[r2SCAN] non-crystalline In-Ga oxide of metal composition In:Ga = 1:2, O atom (neighbours Ga at 1.83 Å (which has 4 O), Ga at 1.85 Å (4 O), In at 2.09 Å (6 O); 3.5 Å from the defect) at an O vacancy (charge +2; the missing O was bonded to 1 In and 2 Ga; nearest metals In at 2.4 Å, Ga at 2.5 Å, Ga at 2.6 Å, Ga at 2.8 Å and Ga at 3.2 Å) (remark: such values missed their lab check; a learned potential made the glass; includes a lasting rearrangement of the glass): NQCC C_Q for ¹⁷O = 5.23 MHz, asymmetry parameter of the nuclear quadrupole interaction = 0.26
[HSE06 on r2SCAN geometries] amorphous In-Ga-Zn-O (In:Ga:Zn = 10:1:1), O atom (bonded to 3 In; 3.06 Å from the defect) at interstitial H (charge -1; as a hydroxyl; nearest metals In at 2.7 Å, In at 2.8 Å, In at 2.8 Å, In at 3.0 Å and In at 3.0 Å) (remark: such values missed their lab check; a learned potential made the glass; metals trap two of the electrons, and in HSE06 such forms are almost never as stable as charge +1; includes a lasting rearrangement of the glass): NQCC C_Q for ¹⁷O = 5.20 MHz
[r2SCAN on HSE06 geometries] wurtzite gallium mononitride (P6_3mc), Ga-site Cd adjacent to interstitial F, charge -1, spin 1/2, about C1 symmetry, nucleus: Cd with 4 N at 2.15 to 2.52 Å and 1 F at 2.37 Å, part of the defect, 2.52 Å from the atom with the most spin (remark: the isotropic part lacks core polarization): ¹¹¹Cd isotropic hyperfine coupling constant = 212 MHz, b(¹¹¹Cd) [A∥ = a + 2b] = -21.1 MHz
[DD-PBE0 on HSE06 geometries] wurtzite zinc monoxide, Zn-site Ru, charge 0, spin 2, about Cs symmetry, nucleus: Ru with 4 O at 2.08 to 2.21 Å, part of the defect and with the most spin (remark: transition-metal guests' couplings missed their lab check; the orbital term is left out, and may be large): ¹⁰¹Ru isotropic hyperfine constant = 77.3 MHz, b(¹⁰¹Ru) [A∥ = a + 2b] = -9.47 MHz
[RPBE//rev-vdW-DF2] bond cleavage in adsorbed MoOI3 yielding MoI3* + O* on the Mo/Si termination of tetragonal MoSi2(110) (remark: the barrier may be far too high, as the top wasn't joined to the reactant; no saddle, as the path falls straight to the products): energy barrier of the proposed pathway from the adsorbed reactant = 0.78 eV
[r2SCAN] 4H-carborundum, Si-site As adjacent to C-site Cl, on the hexagonal C and hexagonal Si sites, net moment 1 μB at charge +1 and 0 μB at charge 0 (remark: depends on the cell's size; such values missed their lab check): reorganization energy in charge state +1, from the optimized geometry of charge state 0 = 0.44 eV, HR factor, q = +1, starting at the q = 0 geometry = 7.4, effective phonon energy at charge +1, +1/0 configuration coordinate = 52 meV, reorganization energy in charge state 0, from the optimized geometry of charge state +1 = 0.29 eV, HR factor, q = 0, starting at the q = +1 geometry = 4.7, effective phonon energy at charge 0, +1/0 configuration coordinate = 51 meV
[HSE06] oxygen vacancy near the a-SiO2/β-Ga2O3(010) interface, 2.4 Å into the β-Ga2O3 from interface 1, at a site bonded to 4 Ga, Fermi level at the VBM of β-Ga2O3, against O2 molecules (remark: one site in one model; not checked against measurements): defect formation energy E_f for q = +2 = -2.62 eV, defect formation energy E_f for q = +1 = 1.08 eV, defect formation energy E_f for q = 0 = 4.01 eV
[r2SCAN molecular dynamics] HCl-modified (0.9 nm⁻²) reconstructed a-Al2O3 surface with OH, recoil ejection of Cl from the surface, Cl atom 0.34 Å below the topmost atom, with 1 Cl-Al bond to the surface, 6.255 eV recoil along the outward surface normal, 1.11 nm² cell, 0 K, single trajectory (remark: a learned potential made the glass): peak retarding force on the recoiling chlorine atom = 2.23 eV/Å, height gained by the chlorine atom at the force maximum = 0.66 Å, zenith angle of the direction of travel as the ejected Cl clears the surface = 1 deg, tangential kinetic energy of the chlorine atom as it breaks free of the surface = 0.00 eV, slab kinetic energy as the Cl atom clears the surface = 0.28 eV, displacement of the most displaced slab atom as the chlorine atom clears the surface = 0.37 Å
[RPBE//rev-vdW-DF2] reaction Rh(CH2CHCH2)(CO)2* → Rh(CH2CHCH)(CO)2* + H* on Si-terminated MnP-type RhSi(011) (axes b < a < c) precovered with 3.8 CH2CHCH2 per nm², surface cell area 1.58 nm² (remark: the layer has a lower arrangement that the search missed; the barrier may be far too high, as the path may not begin at the reactant's lowest pose; the barrier may be too low, as DFT didn't follow the whole path): change in apparent activation energy relative to the clean surface, both measured from the gas phase = 1.90 eV
[r2SCAN] CoAl (Pm-3m), (211) surface, 16.1 Å slab, with a stepped cut in a cell of 4.88 × 7.98 Å, for the Co atom 0.16 Å below the outermost atom: Bader charge = -1.72 e, shortest Co-Al interatomic distance = 2.286 Å
[DD-RSH-CAM] ScAl7N8 (Cm), interstitial Pd, an ordered alloy (remark: a lower state may be missing; a charge may not be stable; a further charge may be stable; this method missed its lab check): lowest thermodynamically stable charge state = -2 e
[HSE06] C (carbon) (Fd-3m), interstitial Na, in the q = -1 charge state (remark: from a small supercell, whose images affect the defect strongly): distance from Na to each of its 6th through 7th closest C neighbors = 1.89 Å, k_stretch(Na–C) for the 6th–7th nearest C = 15.6 eV/Å², distance from Na to each of its 8th through 9th closest C neighbors = 1.93 Å, k_stretch(Na–C) for the 8th–9th nearest C = 13.6 eV/Å²